compound, symmetry, system, functional, remark, result, observed
HCoSe2, Cmcm, -, AM05, -, density of electronic states g(E) within roughly 0.2 eV on either side of the Fermi level 0.359 states/eV per atom, -
SnGeO4, Cmmm, uniaxially strained by -1.5% along [001], GGA-PBEsol, -, "energy relative to the unstrained structure 2.723 meV/atom; σ (uniaxial, tension positive) -5.316 GPa", -
TiMoSi2, P21/m, -1.2% uniaxial strain along [001], MACE-MPA-0 (machine-learned potential), doubtful: it relaxed to a cell whose proportions differ from the given one's by over 8%, "energy relative to the unstrained structure 0.875 meV/atom; σ (uniaxial, tension positive) -1.600 GPa", -
Na3BrI2, P-3m1, +3% equibiaxial strain in (0001), GGA-PBE, -, out-of-plane strain normal to (0001) -2.559 %, -
MoSSe, P-6m2, uniaxially strained by +3% along [11-20], DFT-LDA, -, average electron effective mass 0.60 mₑ, -
Cu, Fm-3m, -, GGA-PBE, -, K0 146 GPa, bulk modulus = 140 GPa (fcc)
MgCdS2, I-42d, -, optB88-vdW, -, volume per atom 24.8 Å³ per atom, -
Sr2AlTaO6, P4/mmm, -, GGA-PBEsol, -, a-axis lattice constant 3.921 angstrom; c-axis lattice parameter 7.792 angstrom; D_calc 6.641 g cm⁻³; average nearest-neighbor distance 2.078 angstrom; minimum distance from Sr to its nearest neighbors 2.583 angstrom; distance from Sr to its farthest first-shell neighbor 2.958 angstrom, -
Lu3Ni11C4, P6/mmm, -, GGA-PBE, -, a-axis lattice constant 4.950 angstrom; c-axis lattice parameter 9.677 angstrom, -
GeSiCSn, P3m1, -, GGA-PBEsol, -, density of electronic states g(E) within roughly 0.2 eV on either side of the Fermi level 0.068 states/eV per atom, -
LiMn2O3, C2/c, -, PW91, not the ground state, calculated band-gap energy 0.00 eV, -
InGaP2, P3m1, -, PW91, -, calculated band-gap energy 0.45 eV, "Ga0.5In0.5P (alloy, F-43m): band gap = 1.9 eV (298 K, direct, random alloy (disordered Ga/In))"